r2SCAN run on Hf4NH5 (R3m) finished: volume = 10.0 Å³ per atom